Computed values

r2SCAN gives an In atom (neighbours O at 2.07, 2.12, 2.15 and 2.18 Å; H at 1.84 Å; nearest metal Zn at 3.23 Å; 1.84 Å from the defect) at an O vacancy holding two H (charge 0; as two H on metals; the missing O was bonded to 3 In and 1 Zn; nearest metals In at 2.0 Å, In at 2.1 Å, In at 2.4 Å, Zn at 2.7 Å and In at 3.3 Å) in amorphous In-Zn oxide (In:Zn = 2:1) (remark: not checked against measurements; a learned potential made the glass; with the core hole its sign may differ) an In 1s BE shift (initial state only) vs. mean In BE of the defect-free film of 0.23 eV and a defect-induced initial-state shift in the In 1s binding energy of the same atom of 0.07 eV.